{"compound": "AgZnGaTe₃ (silver zinc gallium telluride)", "space_group": "No. 8", "method": "HSE06+D3", "calculated VBM–CBM gap [eV]": 1.07}
{"compound": "Ba₂ZnO₃ (barium zinc oxide)", "space_group": "No. 15", "method": "DD-r²SCANH with spin-orbit coupling", "calculated VBM–CBM gap [eV]": 5.54}
{"compound": "V₂Si₂O₇", "space_group": "No. 2", "method": "r²SCAN+U", "calculated VBM–CBM gap [eV]": 1.67}
{"compound": "cadmium orthosilicate", "space_group": "No. 148", "method": "HSE06", "calculated VBM–CBM gap [eV]": 3.40}